DFT results

Pb4Ge2SeTe5 [P3m1] by GGA-PBEsol (remark: doubtful) → orientationally averaged effective hole mass (harmonic average) 0.241 m_0
WMo2S4Te2 [Cm] by optB88-vdW → orientationally averaged effective hole mass (harmonic average) 0.988 m_0
NaCd2GaSe4 [I-4] by GGA-PBEsol → orientationally averaged effective hole mass (harmonic average) 0.334 m_0, shear modulus (VRH average) 11.92 GPa, Young's modulus (Voigt–Reuss–Hill average) 32.79 GPa, second-order elastic constant C11 52.48 GPa, second-order elastic constant C12 38.53 GPa
TlCdRhCl6 [P312] by GGA-PBEsol (remark: doubtful: two programs disagree under PBEsol) → orientationally averaged effective hole mass (harmonic average) 2.867 m_0